Simulation summary

According to transition-state theory on HSE06-D3(BJ)//r2SCAN+rVV10, the reaction In-O-H* + ZnEt2 → In-O-ZnEt* + C2H6 (next cycle's ligand exchange; following O-H* + InMe3 → O-InMe2* + CH4 and then O-InMe2* + H2O → O-InMe(OH)* + CH4 and then O-InMe(OH)* + H2O → O-In(OH)2* + CH4; the grafted In is bonded to one O and one OH of the surface) on α-cristobalite SiO2(101) with a single-silanol surface concentration of 4.9 × 10¹⁴ cm⁻² (A_cell = 1.63 nm²) (remark: r2SCAN+rVV10 missed its lab check on barriers; the starting surface has a lower form) has a log_10 r for barrier crossing from the gas phase (r in s⁻¹ per unoccupied site, p = 1 Torr, T = 100 °C) of -0.1, a log_10 r for barrier crossing from the gas phase (r in s⁻¹ per unoccupied site, p = 1 Torr, T = 200 °C) of -0.1, a log_10 r for barrier crossing from the gas phase (r in s⁻¹ per unoccupied site, p = 1 Torr, T = 300 °C) of -0.1, a log_10 r for barrier crossing from the gas phase (r in s⁻¹ per unoccupied site, p = 1 Torr, T = 400 °C) of -0.1, a log10(kf/s⁻¹) at 100 °C starting from the adsorbed pre-reaction complex of 2.5 and a log10(kf/s⁻¹) at 200 °C starting from the adsorbed pre-reaction complex of 4.5.
At the transition-state theory on r2SCAN+rVV10 level, the reaction N2H4(g) + CH3* → N2H3* + CH4(g) (exchange with a surface group; the molecule's H atom bonds to the surface group's C atom, and the rest of the molecule stays on the surface) at a surface Ga atom on otherwise adsorbate-free GaN(10-10) surface (with an H-terminated N neighbour, 1.32 nm² supercell) (remark: not checked against measurements) shows a lg(r/s⁻¹) per free surface site, gas → TS, 1 Torr, 700 °C of 2.4, a lg(r/s⁻¹) per free surface site, gas → TS, 1 Torr, 900 °C of 2.3, a lg(r/s⁻¹) per free surface site, gas → TS, 1 Torr, 1100 °C of 2.3, a lg(k/s⁻¹), adsorbed state → TS, at 700 °C of 3.6, a lg(k/s⁻¹), adsorbed state → TS, at 900 °C of 5.3 and a lg(k/s⁻¹), adsorbed state → TS, at 1100 °C of 6.5.
At the transition-state theory on RPBE//r2SCAN+rVV10 level, the etch step (*N)2(*NH)SiF + HF(g) → (*N)2SiF2···*NH2 (HF adding across the Si-N back bond (to *NH)) on amorphous Si3N4 with 4.3 F and 4.3 NH per nm² (at the Si that starts bonded to F at 1.59, N at 1.69, N at 1.80 and N at 1.84 Å, 1.16 nm² cell) (remark: r2SCAN+rVV10 missed its lab check on barriers; its edge-sharing tetrahedra may be unusually reactive; one patch of a glass that a learned potential made; one site of one small amorphous model; the surface is metastable, as it has a lower form) shows a common logarithm of the rate in s⁻¹ per empty site for crossing the barrier from the gas at 1 Torr and 25 °C of -24.4, a common logarithm of the rate in s⁻¹ per empty site for crossing the barrier from the gas at 1 Torr and 250 °C of -12.9, a common logarithm of the rate in s⁻¹ per empty site for crossing the barrier from the gas at 1 Torr and 600 °C of -6.7, a log₁₀[k(25 °C)/s⁻¹] for reaction from the adsorbed complex of -18.1 and a log₁₀[k(250 °C)/s⁻¹] for reaction from the adsorbed complex of -5.2.
At the transition-state theory on HSE06-D3(BJ)//r2SCAN+rVV10 level, the reaction CH4(g) + H* → CH3* + H2(g) (exchange with a surface group; the two bonds swap partners) at a surface Si atom on H-covered 3C-SiC(001)-2×1 (1.52 nm² cell) (remark: not checked against measurements) shows a lg(r/s⁻¹) per free surface site, gas → TS, 1 Torr, 1100 °C of -7.9, a lg(r/s⁻¹) per free surface site, gas → TS, 1 Torr, 1350 °C of -6.0 and a lg(r/s⁻¹) per free surface site, gas → TS, 1 Torr, 1600 °C of -4.7.
According to transition-state theory on RPBE//r2SCAN+rVV10, the ligand transfer F* + SiBr4 → Br* + SiFBr3, which hands Br to a top Al atom (originally bonded to 3 O and 3 F) on surface-fluorinated α-Al2O3(0001), 15.3 F nm⁻² (1.37 nm² slab cell) (remark: r2SCAN+rVV10 missed its lab check on barriers; a higher saddle may lie on the way; a surface atom is also pulled from its site) has a log10 of the pseudo-first-order rate constant in s⁻¹ per free site, from the gas at 1 Torr and 150 °C of -31.7, a log10 of the pseudo-first-order rate constant in s⁻¹ per free site, from the gas at 1 Torr and 250 °C of -25.4 and a log10 of the pseudo-first-order rate constant in s⁻¹ per free site, from the gas at 1 Torr and 350 °C of -21.1.
According to transition-state theory on ωB97M-V//r2SCAN+rVV10, the ligand transfer F* + BCl3 → Cl* + BFCl2, which hands Cl to the added Zr atom (originally bonded to 6 F) on β-ZrF4(100) with one additional formula unit of ZrF4 (1.54 nm² slab cell) (remark: r2SCAN+rVV10 missed its lab check on barriers) has a log10 of the pseudo-first-order rate constant in s⁻¹ per free site, from the gas at 1 Torr and 150 °C of 3.8, a log10 of the pseudo-first-order rate constant in s⁻¹ per free site, from the gas at 1 Torr and 250 °C of 3.3, a log10 of the pseudo-first-order rate constant in s⁻¹ per free site, from the gas at 1 Torr and 350 °C of 2.9 and a log10 of the rate coefficient in s⁻¹ for crossing the activation barrier from the adsorbed state, 150 °C of 12.0.
At the transition-state theory on rev-vdW-DF2//r2SCAN+rVV10 level, the etch step CH3Cl(g) → CH3 (on 1 Ru) + Cl (on 1 Ru) (CH3Cl breaking its C-Cl bond) on bare RuO2(110) surface (1.18 nm² slab cell) (remark: not checked against measurements; its electronic state is in doubt; r2SCAN+rVV10's magnetism here may be an artefact) shows a log10 of the pseudo-first-order rate constant in s⁻¹ per free site, from the gas at 1 Torr and 250 °C of -0.4, a log10 of the pseudo-first-order rate constant in s⁻¹ per free site, from the gas at 1 Torr and 600 °C of 0.3, a log10 of the rate coefficient in s⁻¹ for crossing the activation barrier from the adsorbed state, 25 °C of -6.1, a log10 of the rate coefficient in s⁻¹ for crossing the activation barrier from the adsorbed state, 250 °C of 1.7 and a log10 of the rate coefficient in s⁻¹ for crossing the activation barrier from the adsorbed state, 600 °C of 5.9.
According to transition-state theory on rev-vdW-DF2//r2SCAN+rVV10, the reaction H2 → H* + H* (dissociative adsorption) on bare β-Ga2O3(010) (1.37 nm² cell) (remark: r2SCAN+rVV10 missed its lab check on barriers) has a lg(r/s⁻¹) per free surface site, gas → TS, 1 Torr, 100 °C of 4.1, a lg(r/s⁻¹) per free surface site, gas → TS, 1 Torr, 200 °C of 4.0, a lg(r/s⁻¹) per free surface site, gas → TS, 1 Torr, 300 °C of 3.8 and a lg(r/s⁻¹) per free surface site, gas → TS, 1 Torr, 400 °C of 3.8.